DFT results

[PBEsol ΔSCF on r²SCAN+rVV10 geometries] α-cristobalite SiO₂(101) slab with single (Q3) silanols at a coverage of 4.9 nm⁻², C atom (in C4H13N2Zr; bonded to 3 H and N; C-N 1.45 Å; one of 3 alike) of the adsorbed product of the step O-Zr(NMe2)3* → O-ZrH(NMe2)2* + MeN=CH2 (earlier: Zr(NMe2)4 binds at O-H and loses NMe2 as HNMe2), areal coverage of 0.61 per square nanometer (remark: not checked against measurements; the product may have lower forms): C 1s CLS relative to gas-phase Zr(NMe2)4 reference (C bonded to 3 H and N, mean over 8 atoms) = 0.01 eV